Crystal; Symmetry; System; observed; Functional; Remark; WF [eV]
rock-salt LaAs; Fm-3m; (110) surface, 6.6 Å film; -; GGA-PBE; -; 3.34
TiNiSi2; Pmmn; (100) slab, 7.7 Å film; -; GGA-PBE; -; 4.72
diplatinum silicide (Pt2Si); Pnma; (010) slab, 7.3 Å film; Pt2Si (I4/mmm): work function 5.6 eV (approximate mid-value of reported values); WC; -; 4.89
TiSTe; P3m1; 2D sheet, 4 layers; -; rVV10; doubtful; 5.21
NbWO4; -; slab model of the (100) surface, about 11 Å thick ({110} on the underlying tetragonal axes), with Se for the outermost O; -; r²SCAN; -; 4.69
TiNbRu2; Fm-3m; (110) slab, 6.6 Å film; -; GGA-PBE; -; 4.50
Co; -; (0001) film, about 14 Å thick, with Ni for the outermost Co; -; r²SCAN; -; 4.68
TaC; -; (001) film, about 9 Å thick, with Zr for the outermost Ta; -; SCAN; -; 3.09
Si; -; (001) film, about 10 Å thick; -; r²SCAN; -; 4.34
ordered FeSe0.75S0.25; -; 2D sheet; -; WC; doubtful; 4.38
ordered Ta0.5Nb0.5N; P-6m2; (11-20) slab, 4.4 Å film; -; GGA-PBE; -; 4.07
CuC2N2S2; -; 2D sheet; -; RPBE; -; 5.39
PdNb2S3Se3; Cm; 2D sheet, 2 layers; -; PBE+D3(BJ); doubtful; 5.31
Li3LaBi2; -; slab model of the (10-10) surface, about 12 Å thick; -; RPBE; -; 3.28
PbSi4C4Sn; R3m; 2D sheet, 1 layer; -; GGA-PBE; doubtful; 4.72
NbWS2Se2; Cm; sheet, 1 layer; -; PBE+D3(BJ); doubtful; 5.78